DFT results

- iridium (Ir) (space group Fm-3m), free-standing (100) nanofilm (thickness 0.19 nm), 1-atomic-layer slab, [001] transport direction, 300 K: r2SCAN (remark: not checked against measurements; the relaxation wasn't fully converged; magnetic here, unlike the bulk, perhaps spuriously; functionals differ widely on its moments) Sharvin conductance per unit width 7.51 G₀/nm, specific ballistic conductance G_b/A 3.02 ×10¹⁵ S/m², ballistic G/A as a fraction of the bulk value 1.49, σ/σ_bulk (same constant τ) 1.60, majority-spin ballistic conductance fraction G_maj/(G_maj + G_min) 33 %
- InGaZnO4 quenched into the amorphous state at 3 K ps⁻¹, O atom (bonded to 1 Ga and 2 Zn; 3.48 Å from the defect) at interstitial H (charge -1; as a hydroxyl; nearest metals Ga at 2.4 Å, Zn at 2.5 Å, Ga at 2.5 Å, Zn at 2.7 Å and Zn at 2.8 Å): HSE06 on r2SCAN geometries (remark: such values missed their lab check; a learned potential made the glass; it may ionize in a larger cell; metals trap two of the electrons, and in HSE06 such forms are almost never as stable as charge +1; includes a lasting rearrangement of the glass) ¹⁷O quadrupolar coupling constant C_Q 4.13 MHz
- transition state of the gas-phase ligand exchange Ni(tmeda)Cl2 + SiH2Cl2 → NiH(tmeda)Cl + SiHCl3, triplet path; tmeda: tetramethylethylenediamine: ωB97X-D3(BJ) breaking Ni–Cl bond length 2.49 angstrom, Mayer bond order (MBO) of the Ni–Cl bond being broken 0.35, breaking Si–H bond length 1.56 angstrom, Mayer bond order (MBO) of the Si–H bond being broken 0.58, d(Ni–H) of the forming bond 1.69 angstrom, Ni–H Mayer bond order (forming bond) 0.35
- SiClOC(CH3)(CHC(CH3)(O)) adsorbed on Si-terminated IrSi(011) (axes b < a < c): RPBE//rev-vdW-DF2 (remark: the same calculation in rev-vdW-DF2 missed its lab check) E_form relative to CH4, H2O, SiH4, HCl and H2 gases 3.67 eV
- reaction RhO(Cp)* → Rh(Cp)* + O* on Rh(111): optB88-vdW//rev-vdW-DF2 (remark: this method puts whole depositions too far uphill) ΔE of reaction with adsorbates at infinite separation -0.27 eV
- aluminum (Al) (space group Fm-3m), complex of off-centre F_Al with one H interstitial, supercell size: 108 sites: PBEsol on rescaled r2SCAN geometries (remark: not checked against measurements; takes r2SCAN's k-mesh correction, which is too large for this functional; may include binding to the vacancy beside F; the interaction reaches far, so further shells and periodic images may matter) binding energy of the lowest-energy configuration found (positive = attractive) 0.371 eV
- N-doped Si3Ge (P-4m2, 1.5×10²¹ cm⁻³, 4.17% of Si sites substituted), ordered alloy, periodic array of neutral dopants, site beside 4 Si, at the undoped r2SCAN lattice, site symmetry m: r2SCAN (remark: not checked against measurements; another form is close in energy, and other methods may prefer it) mean bond distance between the nitrogen atom and its first neighbours 2.173 angstrom, shortest N nearest-neighbor distance 1.851 angstrom, largest distance from N to a nearest neighbor 3.125 angstrom, displacement Δr of N relative to the host lattice site 0.59 angstrom, total magnetic moment per dopant 1 Bohr magnetons, average first-nearest-neighbor (1NN) distance at the host site prior to substitution 2.362 angstrom
- hydroxylated wurtzite ZnO(0001) (5.6 bridging OH/nm²), C atom (in C2H6Ga; bonded to 3 H and Ga; one of 2 alike) of the adsorbed product of the step O-H* + GaMe3 → O-GaMe2* + CH4, surface coverage 0.92 nm⁻²: HSE06 ΔSCF on r2SCAN+rVV10 geometries (remark: not checked against measurements; the slab has an unscreened polarization field; the product may have lower forms) C 1s XPS chemical shift vs. gas-phase Ga(CH3)3 (C bonded to 3 H and Ga) -2.57 eV
- the gas-phase dissociative electron attachment e⁻ + Hdmpd → CH3C(CH)CH3⁻ + CH3CCH2, parent molecule: 2,4-dimethyl-1,3-pentadiene: PBE0-D3(BJ)//ωB97X-D3(BJ) (remark: not checked against measurements) thermochemical threshold at 0 K 4.03 eV
- gas-phase reaction RuCp(dmpd) → Ru(dmpd) + Cp, dmpd: 2,4-dimethylpentadienyl: a collision-limit estimate on PBE0-D3(BJ) (remark: not checked against measurements) log₁₀ of the upper-bound high-pressure-limit rate coefficient in s⁻¹ at 200 °C -35.3, log₁₀ of the upper-bound high-pressure-limit rate coefficient in s⁻¹ at 300 °C -25.4, log₁₀ of the upper-bound high-pressure-limit rate coefficient in s⁻¹ at 400 °C -18.5
- adsorbate-free m-HfO2(-111), etch step *Hf + *OH + HBr(g) → *Hf-Br + H2O(g) (HBr turning OH into H2O; once the site has reacted with 1 HBr), 1.31 nm^2 surface supercell: r2SCAN+rVV10 (remark: not checked against measurements; other bonds change too) ΔE_rxn (separated reactants → separated products) -0.18 eV, desorption energy of the product molecule 0.73 eV
- amorphous Si2N2O with 1.7 NH2, 3.4 OH and 3.4 NH per nm², reaction O-H* + GeCl4 → O-GeCl3* + HCl, 1.18 nm² cell, gas at 10 Pa: transition-state theory on optB88-vdW//r2SCAN+rVV10 (remark: r2SCAN+rVV10 missed its lab check on sticking probabilities; includes a surface proton's move; its edge-sharing tetrahedra may be unusually reactive; one patch of a glass that a learned potential made; the adsorbed by-product has given its proton to another atom; the slab has a lower form; with estimated vibrations) log₁₀ of the net reaction rate per surface site (s⁻¹) at 150 °C, side reactions ignored -0.3, log₁₀ of the net reaction rate per surface site (s⁻¹) at 250 °C, side reactions ignored -0.5, log₁₀ of the net reaction rate per surface site (s⁻¹) at 350 °C, side reactions ignored -0.5, log₁₀ of the net reaction rate per surface site (s⁻¹) at 450 °C, side reactions ignored -0.6
- rutile cell of 16 TiO2 formula units with substitution of 1 Ba for Ti and 2 F for O, space group P1, lowest-energy configuration sampled, fully relaxed at zero pressure, a ≤ b in the parent rutile frame: r2SCAN+rVV10 (remark: this method missed its lab check; the rutile cell is partly reconstructed; the rutile cell can't hold a distortion that may lower it; undoped rutile TiO2 comes out much too soft) frequency of the a-polarised soft phonon 155 cm-1, soft-mode frequency along the b axis 212 cm-1, soft-mode frequency ω_s in the c direction 69 cm-1, fractional soft-mode contribution to ε_ion along a 0.24, soft-mode fraction of the ionic dielectric constant along b 0.14, fraction of the c-axis ionic permittivity due to the soft mode 0.10
- one Cl atom replacing one O atom in amorphous In-Ga-Zn oxide (In:Ga:Zn atomic ratio 2:3:1), relative to half a molecule each of Cl2 and O2, electron chemical potential at the CBM, O site with original nearest neighbours Ga at 1.84, 1.85 Å and In at 2.16 Å: HSE06 (remark: a learned potential made the glass; not checked against measurements; one site in one model) E_f (q = +1) 2.31 eV
- zirconium dioxide (ZrO2) (space group P4_2/nmc), tetragonal structure, in shear on (010) along [100], other stresses relaxed: RPBE (remark: the same calculation in r2SCAN missed its lab check; in r2SCAN an instability sets in before the peak) theoretical strength in shear τ_th (first local maximum of the Cauchy stress) 15.5 GPa
- extra H atom at an interstitial site near the amorphous Al2O3/amorphous InGaZn4O7 interface, depth of 1.7 Å in amorphous InGaZn4O7 from interface 2, 1 O neighbor(s) in charge state +1, 2 Zn neighbor(s) in charge state -1: TASK (remark: one site in one model; a metastable level in HSE06; the glass itself may hold the carrier; the same calculation in HSE06 missed its lab check) E_t − E_v (0/-1), a-InGaZn4O7 0.49 eV